Q: What does PET-MAD-S 1.6 (machine-learned potential) give for Cs2AgBiI5Br (I4mm)?
A: The volume is 42.9 Å³/atom.

Q: What does rVV10 give for PtV2S6 (C2/m)?
A: The volume is 18.2 Å³/atom.

Q: What does DFT-PBEsol give for rubidium potassium silver arsenide (RbKAgAs) (P21/m)?
A: The volume is 30.5 Å³/atom.

Q: What does SevenNet-0 (machine-learned potential) give for Y2Sc2Cu4O4TeSe3 (I4mm)?
A: The volume is 16.3 Å³/atom.

Q: What does DFT-PBEsol give for MgHgZn2SeS3 (Cm)?
A: The volume is 22.3 Å³/atom.

Q: What does PBEsol+D3(BJ) give for MgZnGeSiAs4 (I-4)?
A: The volume is 22.3 Å³/atom.

Q: What does HISS give for In4Te3S (Fmm2)?
A: The volume is 31.5 Å³/atom.

Task: estimate the SCAN+rVV10 result for cadmium aluminum indium oxide (Cd2Al3InO8) (R-3m).
Answer: volume 11.2 Å³/atom